Calculated properties

Task: estimate the scalar-relativistic Hartree-Fock result for an isolated pair of neutral Cr and Ta atoms (lowest electronic state found, relative to the separate atoms) (remark: not checked against measurements).
Answer: two-body interaction energy at 0.7 Å separation 657.6 eV, two-body interaction energy at 0.8 Å separation 370.4 eV and two-body interaction energy at 0.9 Å separation 214.1 eV

Task: estimate the r²SCAN result for a Ga atom (bonded to 4 O; 3.18 Å from the defect) at an O vacancy holding one H (charge +1; as H on metal; the missing O was bonded to 2 In and 1 Ga; nearest metals Ga at 1.6 Å, In at 2.1 Å, In at 2.9 Å, In at 3.1 Å and Ga at 3.2 Å) in amorphous In-Ga-Zn-O (In:Ga:Zn = 4:2:3) (remark: such values missed their lab check; a learned potential made the glass).
Answer: ⁷¹Ga NMR quadrupolar coupling parameter C_Q 14.9 MHz and quadrupolar asymmetry 0.70

Task: estimate the transition-state theory on ωB97M(2)//PBE0-D3(BJ) result for the gas-phase reaction Ru(acac)3 + H2O → Ru(OH)(acac)2 + Hacac (acac: acetylacetonato) (remark: not checked against measurements; the saddle lies below the separated products; the barrier from the reactants' complex may be much higher).
Answer: log10 of the effective first-order rate constant in s⁻¹ for 100 Pa of coreactant at 200 °C -8.2, log10 of the effective first-order rate constant in s⁻¹ for 100 Pa of coreactant at 300 °C -6.3 and log10 of the effective first-order rate constant in s⁻¹ for 100 Pa of coreactant at 400 °C -5.0

Task: estimate the ωB97M-V//ωB97X-D3(BJ) result for the gas-phase dissociation WO(OMe)2⁻ → W(OMe)2⁻ + O (remark: not checked against measurements).
Answer: dissociation energy at 0 K 7.72 eV

Q: What does ωB97M-V//ωB97X-D3(BJ) give for gaseous TiCl3(OSiH3) (name: trichloro(siloxo)titanium)?
A: The Ti 3d component of the MO hosting the attached electron after geometry relaxation of the anion is 72 %, the Cl 3p component of the MO hosting the attached electron after geometry relaxation of the anion is 16 %, the excess-electron orbital weight outside the occupied free-atom shells (relaxed anion) is 9 % and the rms radius of the added electron's orbital at the anion equilibrium geometry is 1.3 Å.

Task: estimate the r2SCAN+rVV10 on rescaled rev-vdW-DF2 geometries result for Sn substituting for one Ti atom at a depth of 1.3 Å in Al-terminated Al<sub>3</sub>Ti(110) (relaxed Sn position: off-site) (remark: the same calculation in rev-vdW-DF2 missed its lab check on pure metals).
Answer: E<sub>f</sub>(Sn_Ti) with μ_Sn from solid α-Sn and μ_Ti from solid Ti 1.95 eV and E<sub>seg</sub> (vs. equivalent site 4.0 Å deep, negative when this site is preferred) -0.68 eV

Task: estimate the r²SCAN result for an H atom (neighbours Zn at 1.66 Å (which has 3 O), Zn at 1.75 Å (3 O); nearest O at 2.79 and 2.95 Å) at interstitial H (charge -1; as H on metal; nearest metals Zn at 1.7 Å, Zn at 1.8 Å, Ga at 3.3 Å, In at 3.5 Å and In at 3.6 Å) in InGaZnO<sub>4</sub> in a low-density amorphous state at 5.24 g/cm³ (remark: such values missed their lab check, which had only other elements; a learned potential made the glass; usually not the lowest form at this charge; includes a lasting rearrangement of the glass).
Answer: ²H NMR quadrupolar coupling parameter C_Q 0.080 MHz and quadrupolar asymmetry 0.02

Task: estimate the PBEsol on r2SCAN+rVV10 geometries result for an unsupported 5-cation-layer (111) slab cleaved from ferroelectric o-HfO<sub>2</sub> (Pca21) (bulk P ∥ c, 1×2 cell, 3 × [F⁻(ads) on the +P face, substitutional F_O on the −P face] per 90 Å² cell) (remark: not checked against measurements; includes the effect of the field from its faces' net charge).
Answer: surface excess energy per unit area, averaged over the top and bottom surfaces and referenced to the crystal and free HF and H<sub>2</sub>O at 0 K 0.686 J/m^2, E<sub>form</sub> referenced to monoclinic P21/c bulk and free molecular HF and H<sub>2</sub>O at 0 K 252.4 meV per cation and formation energy per surface charge pair from the bare film and HF, with H<sub>2</sub>O as byproduct (negative values are favorable) -2.751 eV

Q: What does LAK on r2SCAN geometries give for an O atom (neighbours Zn at 2.04 Å (which has 4 O), In at 2.21 Å (5 O), In at 2.26 Å (5 O), In at 2.34 Å (6 O); 3.02 Å from the defect) at an O vacancy (charge +1; the missing O was bonded to 2 In and 3 Zn; nearest metals Zn at 1.9 Å, In at 2.2 Å, Zn at 2.4 Å, Zn at 2.6 Å and In at 2.6 Å) in a-InZnO (In:Zn = 1:1) (remark: a learned potential made the glass; it may ionize in a larger cell; this form is never the stable one in HSE06)?
A: The spin-up minus spin-down s-electron count in the atomic PAW sphere is 0.005 electrons and the p-orbital spin population in the atom's PAW sphere is 0.047 electrons.

Task: estimate the LAK on r2SCAN geometries result for an O atom (neighbours Ga at 1.88 Å (which has 4 O), Ga at 1.90 Å (5 O), Zn at 2.03 Å (5 O); H at 2.10 Å; 2.1 Å from the defect) at interstitial H (charge 0; as H on metal; nearest metals Zn at 1.7 Å, Ga at 1.9 Å, In at 2.9 Å, Ga at 3.1 Å and In at 3.1 Å) in amorphous In-Ga-Zn-O (In:Ga:Zn = 2:2:1) (remark: a learned potential made the glass; the structure isn't a minimum in HSE06; this form is never the stable one in HSE06).
Answer: ¹⁷O isotropic hfcc -58.0 MHz, principal value of A(¹⁷O) with the smallest magnitude -30.0 MHz, intermediate-magnitude principal component of the oxygen-17 hyperfine interaction -31.0 MHz and ¹⁷O hyperfine principal value (largest in magnitude) -112 MHz

Q: What does PBEsol at r2SCAN's lattice give for an interstitial oxygen atom adjacent to a silicon vacancy in β-Si<sub>3</sub>N<sub>4</sub> in P6<sub>3</sub>/m, #176 (charge +3, C1 symmetry, local vibrational mode: the only one, mostly of atoms other than the defect's O)?
A: The ω<sub>harm</sub> is 1229 cm-1.

Task: estimate the r2SCAN-D4//ωB97X-D3(BJ) result for the gas-phase dissociative electron attachment e⁻ + BMeF2 → BF2 + CH3⁻ (remark: not checked against measurements).
Answer: E<sub>th</sub> (thermochemical, 0 K) 4.48 eV